Calculated properties

Crystal & Symmetry & expt. & Functional & ion-clamped dielectric constant (r²SCAN) \\
\hline
Ge5Te2S8 & I-4 & - & DFT-r2SCAN & 6.01 \\
LiY2CuSe4 & P21/c & - & DFT-r2SCAN & 6.71 \\
Li3Ga4AsTe6 & R3, no. 146 & - & DFT-r2SCAN & 7.74 \\
monazite-type BiPO4 & P21/c & - & DFT-r2SCAN & 4.18 \\
Ba2P7Br & P21/m, no. 11 & - & DFT-r2SCAN & 6.03 \\
Li2Ba2AgAsTe2 & P-3m1, no. 164 & - & DFT-r2SCAN & 7.60 \\
Mg11InSe4S8 & P1 & - & DFT-r2SCAN & 4.47 \\
Pb2UO5 & C2/c & - & DFT-r2SCAN & 5.29 \\
chalcopyrite copper gallium sulfide & I-42d, no. 122 & electronic permittivity 6.15 (chalcopyrite) & DFT-r2SCAN & 7.42 \\
LaBiO2Se & P4/mmm & - & DFT-r2SCAN & 8.32 \\
Li4Sc3Zr7Ir8Cu3Sn6Sb4 & Cm & - & DFT-r2SCAN & 18.80 \\
Li4Cu(C6H4O3N)4(OH)·3H2O & P1, no. 1 & - & DFT-r2SCAN & 2.87 \\